Compound  Symmetry  Method  Remark  net magnetization [μB/atom]
Zr3CBi  Cmcm  DFT-r2SCAN  -  0.00
Ca3Pd3Al  No. 63  DFT-r2SCAN  -  0.00
NaAu4In2  I4/mmm  DFT-r2SCAN  -  0.00
Mn5Si3O12  No. 88  r2SCAN+U  the magnetic order is undecided  1.15
Y3SbO6  No. 146  DFT-r2SCAN  -  0.00
Pb2GeTe2Se2  No. 11  r2SCAN+rVV10  -  0.00
SrBiMnFeO6  No. 146  r2SCAN+U+rVV10  -  0.80
CaMgP2Se6  No. 146  HSE06+D3  -  0.00
Hg3Al2Se6  No. 5  DFT-r2SCAN  -  0.00
TlGaSe2  No. 140  r2SCANh  -  0.00
Lu5Pb3  P63/mcm  DFT-r2SCAN  -  0.00
ThCr2Si2-type SrCo2Si2  -  DFT-PBEsol  -  0.00
Hf27Zr26TaN54  No. 2  DFT-r2SCAN  -  0.00
CsTbW2O8  No. 15  DFT-r2SCAN  4f moments left out  0.00
CaCd2As2  P-3m1  DFT-r2SCAN  -  0.00
Ti3PdZn2  No. 99  DFT-PBEsol  -  0.00